r2SCAN predicts that arsenic at the coincidence-lattice interface between the (001) faces of Mo and TiN (most stable site, solute coverage 1 atom per 0.79 nm², 8:9 coincidence cell, 45° rotation, TiN strained -0.7% and -0.7%) (remark: an idealized interface, with no sites tried inside the TiN) has a shortest As-Ti distance from the solute of 2.63 Å, a shortest As-Mo distance from the solute of 2.65 Å, a shortest As-N distance from the solute of 3.48 Å, a Bader charge of the As solute of -1.13 e and a site volume of the As solute from Voronoi tessellation of 15.2 Å3.

HSE06 on r2SCAN geometries gives Tl on Si's site at the 30° Shockley partial in Si [Fd-3m] (Burgers vector 1/6⟨112⟩, line along ⟨110⟩, glide plane (111), core structure: glide set, with its core atoms paired along the line, one defect per 15.4 Å of line) (remark: the same calculation in r2SCAN missed its lab check) a binding energy to the dislocation (positive = attractive) at a Fermi level 0.16 eV above the VBM of 0.84 eV and a binding energy to the dislocation (positive = attractive) at a Fermi level 1.11 eV above the VBM of 0.53 eV.

LDA + Kubo-Greenwood on PBEsol geometries gives a random distribution of Rh on the Cu sublattice of tetragonal CuAl₂ (copper dialuminide) [I4/mcm] (11.9 defects per 100 lattice sites, i.e. 36% of the Cu sublattice, static lattice, directionally averaged) a ρ_res of 22.0 micro-ohm cm and a residual resistivity per unit defect concentration of 1.8 μΩ cm per % of sites.

r2SCAN gives a (111)-oriented surface of cubic MgAl₂O₄ (magnesium aluminium oxide) [Fd3̄m] (spinel structure, 18.7 Å slab, relaxed in the 1×1 cell, a corrugated cut whose sides interlock by 0.65 Å, with Mg outermost on one side and O on the other, on the side cut with O outermost, for the outermost O atom) (remark: may depend on the slab's thickness) a vertical shift from the bulk lattice site (positive towards the vacuum) of -0.23 Å, a magnitude of the lateral shift from the unrelaxed bulk position of 1.52 Å, a Bader charge of -1.40 e, a shortest oxygen-aluminum distance of 1.706 Å and an on-site magnetic moment m of 0.24 μB.

PBEsol gives monoclinic (P21/c) ZrO2 with La on 12.5% of the cation sites and Mo on 6.25% of the cation sites (stress-free, one quasi-random Zr26La4Mo2O64 cell) (remark: not checked against measurements; the monoclinic phase is strongly distorted) a short lattice constant of the pseudocubic cell of 5.181 Å, a middle pseudocubic lattice parameter of 5.210 Å and a maximum pseudocubic lattice parameter of 5.444 Å.

r2SCAN+rVV10 gives a free-standing (10-10) film of 10 cation layers cut from α (corundum, R-3c) Ga2O3 (indexed on a 5.0 × 5.0 × 13.4 Å cell, bare) (remark: not checked against measurements) an average bond length of 2-fold coordinated surface O of 1.82 Å, an average Bader charge on surface O atoms bonded to 2 cations of -1.23 e, an average bond length of 3-fold coordinated surface O of 1.96 Å, an average Bader charge on surface O atoms bonded to 3 cations of -1.23 e, an average bond length of 4-fold coordinated surface O of 1.96 Å and an average Bader charge on surface O atoms bonded to 4 cations of -1.33 e.

ωB97X-D3(BJ) predicts that the gas-phase oxidative-addition TS for W(CO)₅ + HBr → WHBr(CO)₅ (singlet pathway, elementary step 2 of 2) has an abs(ν_imag) of 428 1/cm and a sum of Hirshfeld charges on the atoms of the first reactant of 0.06 e.

HSE06 gives N_O point defect close to the interface of amorphous Al₂O₃ on amorphous In₃GaZn₂O₈ (2.4 Å from interface 1 in a-In₃GaZn₂O₈, coordinated by 2 Ga and 1 Zn) (remark: one site in one model) an integrated spin density in charge state -1 of 0.00 μB, a shortest bond distance from the N atom, to a neighbouring Ga, charge state -1 of 1.842 Å and an intrinsic atomic orbital charge, N atom, q = -1 of -1.07 e.

rev-vdW-DF2 predicts that the band of the bend of OH bonded to Ru and Si (mixed with the bend of CH bonded to two C and Ru; one mode per cell) at the reacting site after the step Ru(chd)(CO)3 → Ru(chd)(CO)2* + CO (chd = 1,3-cyclohexadiene) on (101)-oriented alpha-cristobalite SiO₂ with 4.9 Q3 Si-OH surface sites per nm² (simulation cell of 1.6 nm²) (remark: such values missed their lab check in r2SCAN+rVV10; the product may have lower forms) has a harmonic vibrational frequency of 1037 1/cm.

PBEsol on r2SCAN geometries predicts that Cu_Ta substitutional defect in amorphous Ru₃₇Ta₃₇N₂₆ (mean of the per-site values) (remark: not checked against measurements; a learned potential made the glass; only 1 site gave a value; sites were chosen for an easy hop of the host's atom) has a vacancy-assisted diffusion activation energy measured from the Ta self-diffusion value (difference of migration barriers, less the binding to the vacancy) of -0.49 eV.

HSE06 gives Be on Cd's site in Mg3CdTe4 [P-43m] (an ordered alloy, with the pure elements as reservoirs) (remark: not checked against measurements) an energy of defect formation with the Fermi level at the gap centre of 0.50 eV, a favoured charge state with the Fermi energy at the middle of the band gap of 0.00 e and a formation energy in the 0 charge state with the Fermi level at the valence band maximum of 0.50 eV.

RPBE on r2SCAN geometries predicts that the recoil ejection of Ga(OH2) from the surface of amorphous InGaZnO₄ slab, bare before 12.0 HCl per nm² were added (Ga(OH₂) with 4 Ga-O bonds to the surface given a translational kick straight out along the normal, its Ga starting 6.90 Å under the highest atom, in a 1.16 nm² cell at 0 K) (remark: not checked against measurements; a learned potential made the glass) has a single-point removal energy of neutral Ga(OH₂) with no geometry optimization of 11.94 eV.

DD-RSH-CAM predicts that a Bi-on-Mg substitution in MgO (magnesium monoxide) has a nearest-neighbour Bi–O distance, charge state -3 of 2.21 Å and a Bi off-site displacement, q = -3 of 0.81 Å.

PBE0-D3(BJ)//ωB97X-D3(BJ) predicts that the gas-phase ligand exchange via proton transfer TaI₅ + (CH₃)₂NNH₂ → Ta(CH₃N(CH₃)NH)I4 + HI (remark: the same calculation in ωB97M-V missed its lab check on activation energies) has a ΔHTS (298 K, singlet, step 1 of 2, vs. separated reactants) of -12.9 kJ mol⁻¹.

r2SCAN on HSE06 geometries gives Os on Ti's site in rutile TiO2 [P42/mnm] (charge +3, spin 1/2, about D2h symmetry, nucleus: Ti with 6 O at 1.85 to 2.07 Å, 3.07 Å from the atom with the most spin, mean of 2 alike) (remark: not checked against measurements; the sign means little, as η is near 1) a nuclear quadrupole coupling constant CQ of ⁴⁷Ti of 11.5 MHz.

PBEsol ΔSCF on HSE06 geometries gives an O atom (bonded to 1 H at 1.01 Å and 3 In at 2.18 to 2.28 Å; bonded to the added H; 3.8 Å into the amorphous In2O3 from the interface) at an In vacancy with added 3 H (charge 0; 3.4 Å into the amorphous In2O3 from the interface) in a stack of HfO₂ on In₂O₃ (both amorphous) (remark: atoms' shifts narrowly missed their lab check; one small model of the interface; includes a wider rearrangement of the stack) a ΔBE (O 1s, same atom, with defect minus without) of 1.59 eV, an initial-state contribution to the O 1s core-level shift relative to the same atom without the defect of 0.80 eV and a final-state (screening) contribution to the O 1s binding energy shift relative to the same atom in the defect-free structure of 0.79 eV.

LAK on r2SCAN geometries gives an O atom (bonded to 2 In and 1 Ga at 1.86 to 2.13 Å) in amorphous In-Ga mixed oxide with a molar In-to-Ga ratio of 2:1 (defect-free, melt-quenched sample 4) (remark: such values missed their lab check; a learned potential made the glass) a ¹⁷O quadrupole coupling constant (C_Q) of 4.95 MHz.

HSE06 on r2SCAN geometries predicts that an H atom (of a hydroxyl; nearest O at 1.010 and 1.61 Å; its O has Zn at 2.03 Å (which has 3 O), Zn at 2.10 Å (3 O), Zn at 2.10 Å (4 O)) at interstitial H (charge -1; as a hydroxyl; nearest metals Zn at 2.5 Å, Ga at 2.7 Å, Zn at 2.7 Å, In at 2.9 Å and In at 2.9 Å) in amorphous In-Ga-Zn oxide (In:Ga:Zn = 2:1:3) (remark: such values missed their lab check, which had only other elements; a learned potential made the glass; it may ionize in a larger cell; metals trap two of the electrons, and in HSE06 such forms are almost never as stable as charge +1; includes a lasting rearrangement of the glass) has a ²H quadrupole coupling constant C_Q of 0.174 MHz and a quadrupole asymmetry parameter η of 0.03.

r2SCAN+rVV10//rev-vdW-DF2 predicts that the reaction Al(CH3CH(CH2)CH3)(acac)* → Al(acac)* + CH3CH(CH2)CH3* on Al-terminated Ni2Al3(10-11) (acac: acetylacetonate) (remark: this method puts whole depositions too far uphill) has a reaction energy at infinite separation of the adsorbed species of 0.50 eV.

HSE06 gives an O vacancy with added 2 F near the interface of SiO2 on Si(001) (model 2) (d_int = 1.4 Å (in a-SiO₂, from interface #1)) (remark: one site in one model) an integrated spin density in charge state 0 of 0.00 μB.

r2SCAN gives Ru replacing Ti at the peak of the γ-surface path for a 1/3[1̄21̄0] displacement on (101̄0) in hexagonal Ti (titanium) [P6₃/mmc] (remark: this method probably overstates the magnetism) a distance between ruthenium and its closest atom, for Ru on the site nearest the fault plane of 2.409 Å and a nearest-neighbor distance of Ru far from the fault of 2.513 Å.

rev-vdW-DF2//r2SCAN+rVV10 predicts that a neutral Te atom on Si's site in H-terminated Si(001)-(2×1) under +3.0% biaxial strain (surface supercell of 2.51 nm²) (remark: r2SCAN+rVV10 missed its lab check) has a sixth-layer segregation energy, referenced to the ninth layer, negative if favourable of 0.00 eV and a segregation energy, layer 9 → top layer, referenced to ½ H₂ for the H released from that site, negative if favourable of -1.39 eV.

LC-ωPBE-D3(BJ)/SMD//B3LYP-D4 gives attack by H₂O₂, with retention of its O–O bond, that ruptures the Sc–O bond of a ScCl₂(H₂O)-OSc(OH)₂(H₂O) cluster representing Sc₂O₃ in aqueous medium (plus 3 explicit H2O, etchant conc. 1 M, route beginning with attachment of the incoming group to the metal) (remark: this method missed its lab check; the change with temperature is unreliable; the metal has fewer neighbors than in many solids, so may react far more easily than its film; the metal may hold too few waters; ωB97M-V's barriers on metals are below measured ones; forms with a further bridge, which can be much lower, were left out) a log10(k_Eyring/s⁻¹) per bond at 80 °C with 1 mol/L etchant of 5.4.

HSE06 predicts that a Lu-on-Hf substitution adjacent to a La-on-Hf substitution in monoclinic hafnium dioxide [P2₁/c] (charge -1, spin 1/2, about C1 symmetry, nucleus: La with 7 O at 2.24 to 2.45 Å, part of the defect, 2.3 Å from the atom with the most spin) (remark: this charge is never the stable one; the isotropic part lacks core polarization) has a ¹³⁹La A-tensor principal component (smallest in magnitude) of 120 MHz, a principal ¹³⁹La hyperfine coupling of second-largest magnitude of 121 MHz and an eigenvalue of the ¹³⁹La hyperfine interaction tensor with the largest absolute value of 276 MHz.